{"compound": "ZnTe:P (F-43m, [P] = 1.1×10²¹ cm⁻³, 6.25% of the Te sublattice)", "system": "charge-neutral periodic doping, cell fixed to the undoped r2SCAN+rVV10 lattice, dopant site symmetry -43m", "method": "r²SCAN", "remark": "not checked against measurements", "average distance from P to its nearest neighbors [Å]": 2.327, "deviation of the phosphorus position from the ideal site [Å]": 0.00, "mean radius R_1 of the replaced atom's first coordination shell in the dopant-free host [Å]": 2.633}